formula & symmetry & case & method & remark & result \\
\hline
NbMoPt4Si6 & Pm, No. 6 & - & GGA-PBEsol & - & lattice constant a 5.469 Å; lattice constant b 3.530 Å; lattice constant c 9.193 Å; density 10.64 g/cm³; mean distance to the nearest neighbour 2.443 Å; β of the conventional cell 90.14 ° \\
GeSi2 & C2/m, No. 12 & +3% isotropic strain within the (001) plane & GGA-PBEsol & doubtful & energy relative to the unstrained cell 19.47 meV/atom \\
Hf2ZrVSe8 & P-3m1, No. 164 & +2% isotropic strain within the (0001) plane & PBE+D3(BJ) & - & strain normal to the (0001) plane -1.027 % \\
ordered Mg0.5Hg0.5I2 & P-4m2, No. 115 & +1.5% isotropic strain within the (001) plane & RPBE+D3 & without LO-TO splitting & highest zone-center phonon frequency 288 cm-1 \\